DFT results

compound	space group	case	functional	remark	result
YbZn11	I41/amd, #141	gold atom occupying a zinc lattice site (Au(Zn)) (site 1 of 3), sublattice concentration 1/22	MS1	doubtful: it includes the strain energy of another functional's geometry	ΔE_sub -0.74 eV
Pb3Sn2Se5	R-3m	-	GGA-PBEsol	-	calculated VBM–CBM gap 0.00 eV
Au6MgCu7	Amm2, #38	-	GGA-PBEsol	-	calculated VBM–CBM gap 0.00 eV
Sc5HfN4	C2/m, #12	(100) facet, slab thickness = 13.4 Å	r2SCAN meta-GGA	-	average nearest-neighbour interatomic distance 2.205 Å; slab thickness d between the centres of the outermost atoms 11.26 Å; min. internuclear distance 2.175 Å
RbNaPtF6	P312, #149	-	r2SCAN meta-GGA	-	calculated maximum bandgap in the neighbourhood of the Fermi energy 3.257 eV; calculated energy gap between occupied and unoccupied states 3.257 eV
manganese ditelluride (MnTe2)	Cmcm, #63	neutral tellurium vacancy (V(Te)), calculated in a cell of 24 atoms	HSE06 hybrid DFT	-	total spin magnetic moment of the cell 0.040 Bohr magnetons; largest local magnetic moment (spin contribution) 4.157 Bohr magnetons
Sc3Rh	Pnma, #62	(010) facet, slab thickness = 4.2 Å	PET-OMAD-S (machine-learned potential)	-	surface energy per unit area 1.30 J/m2
PtSbSe	P3m1, #156	(11-20) facet, slab thickness = 11.7 Å	GGA-PBEsol	-	work function φ 4.96 eV
RhCuAl2	Fm-3m, #225	-	r2SCAN meta-GGA	-	electronic DOS in a window of about ±0.4 eV centered on the Fermi energy 0.356 states/eV per atom
Ti2Sn	P63/mmc	Bi substituting for Sn, 1 in 12	optB88-vdW	doubtful: it includes the strain energy of another functional's geometry	ΔE_sub 0.81 eV
AgSnMnTe3	-	thin film exposing the (001) face, thickness t ≈ 9 Å (ordered-cell indices), Se substitution at the outermost Te sites	HSE06 hybrid DFT	-	work function φ 5.15 eV
V3Cr2Ru	P4/mmm	-	PET-OMat-S (machine-learned potential)	-	bulk elastic modulus 224 GPa
HfZr4Se7Te3	P3m1, #156	chlorine atom occupying a selenium lattice site (Cl(Se)) (site 7 of 7), sublattice concentration 1/21	r²SCAN+D3(BJ)	-	electronic DOS in a window of about ±0.4 eV centered on the Fermi energy 0.272 states/eV per atom
inverse perovskite Ba3SiO	-	(001) facet, slab thickness = 14.8 Å	SG4	-	electron affinity 1.29 eV
Sr3Ag2Zn2P4	P-3m1, #164	tellurium atom occupying a phosphorus lattice site (Te(P)) (3-fold site), sublattice concentration 1/12	vdW-DF2	-	electronic DOS in a window of about ±0.4 eV centered on the Fermi energy 0.219 states/eV per atom
Ti4Co3Pd	R-3m	-	r2SCAN meta-GGA	-	electronic DOS in a window of about ±0.2 eV centered on the Fermi energy 0.920 states/eV per atom; spin polarization near the Fermi level -0.79 %; largest local magnetic moment (spin contribution) 1.530 Bohr magnetons
Ni2CuTe2S4	Cm	-	r²SCAN+rVV10	doubtful: it includes the strain energy of another functional's geometry	alloy formation enthalpy from the C2/m parent compounds Ni2CuTe6 and Ni2CuS6 38.11 meV atom⁻¹
SnGe8C	Cm, #8	aluminum atom occupying a germanium lattice site (Al(Ge)) (site 4 of 8), sublattice concentration 1/24	AM05	-	electronic DOS in a window of about ±0.4 eV centered on the Fermi energy 0.140 states/eV per atom
Ca2Ni4CuGe3	P-4m2, #115	neutral nickel vacancy (V(Ni)) (site 1 of 3), 30-site supercell, all Δμ = 0 relative to the elemental phases	HSE06 hybrid DFT	doubtful: it includes the strain energy of another functional's geometry	formation enthalpy 0.83 eV
Co2PtNi	P4/mmm, #123	neutral cobalt antisite on the platinum site (Co(Pt)), 32-site supercell, all Δμ = 0 relative to the elemental phases	MACE-MPA-0 (machine-learned potential)	-	formation enthalpy 0.41 eV
cesium plutonyl chloride (Cs2PuO2Cl4)	C2/m, #12	(001) facet, slab thickness = 17.7 Å	vdW-DF2	-	largest local magnetic moment (spin contribution) 2.181 Bohr magnetons
MgFeIr2	Fm-3m	(110) surface, 4.3 Å film	MVS	-	electronic DOS in a window of about ±0.2 eV centered on the Fermi energy 0.764 states/eV per atom; spin polarization near the Fermi level -15.81 %; largest local magnetic moment (spin contribution) 3.180 Bohr magnetons
Sr3GeO	Imma	-	r2SCAN meta-GGA	-	lattice parameter a 7.119 Å; b-axis length 10.10 Å; unit cell dimension c 7.157 Å
MnZrS3	P21/m, #11	(100) facet, slab thickness = 13.9 Å	HSE03	-	calculated VBM–CBM gap 0.00 eV